DFT results

When MnPt(CN)$_2$ (C2/m, no. 12) is calculated with r²SCAN, the magnetic moment is 0.0 μB per atom.
We ran r²SCAN+U on KTl2CrF6 (Fm-3m) and found that its volume is 17 Å³ per atom.
When NaInSe$_2$ (I-42d, no. 122) is calculated with HSE06, the calculated least direct gap is 2.40 eV, the density is 3.98 g/cm³ and the energy above competing phases is -47 meV/atom.
We ran r²SCAN on U$_2$Sb (Pnma, no. 62) and found that its formation energy is -0.4 eV per atom.
When LiNiO$_2$ (P2$_1$/c, no. 14) is calculated with PBEsol+U, of the electrons alone, at long wavelengths, the refractive index is 3.005 and the birefringence is 0.825.
We ran r²SCANh on SrYCuH$_6$ (I4mm, no. 107) and found that its calculated least direct gap is 0.48 eV and its density is 4.57 g/cm³.
We ran PBE0 on dolomite-type MgSn(BO$_3$)$_2$ and found that its calculated least direct gap is 6.77 eV, its calculated band gap with spin-orbit coupling is 6.67 eV, its density is 4.52 g/cm³ and its energy above competing phases is -7 meV/atom.
When Ti$_2$CBi (P6$_3$/mmc, no. 194) is calculated with r²SCAN, the volume is 16 Å³ per atom.
We ran r²SCAN on SrSiB$_2$N$_4$ (P31c, no. 159) and found that its formation energy is -1.3 eV per atom.
We ran r²SCAN on Ruddlesden-Popper SrSm$_2$Al$_2$O$_7$ (remark: 4f moments left out) and found that its magnetic moment is 0.0 μB per atom.
We ran r²SCAN+rVV10 on MnSn$_2$Te$_3$ (P4/nmm, no. 129) and found that its volume is 32 Å³ per atom.
We ran DD-r²SCANH on Li$_4$H$_2$B$_4$O$_9$ (C2, no. 5) and found that its calculated band gap is 11.0 eV.
When Lu$_2$TiO$_5$ (Pnma, no. 62) is calculated with HSE06, the calculated band gap is 5.2 eV.
When Re$_2$AsO$_6$ (C2/c, no. 15) is calculated with r²SCAN, the density is 8.48 g/cm³, the energy above competing phases is 35 meV/atom, the cohesive energy is 5.42 eV/atom and the states at Fermi level is 0.25 per eV per atom.
We ran r²SCAN on KCN (Imm2) and found that its volume is 23 Å³ per atom.
When LiMn$_3$CrO$_8$ (R3m, no. 160) is calculated with PBEsol+DMFT at 600 K, the magnetic ions' share of the states at the poorer edge of that gap is 39 %.